Simulation summary

rhombohedral Li$_{2}$TaNbO$_{6}$ in R-3 by PBE => cell volume per atom 11 Å3/atom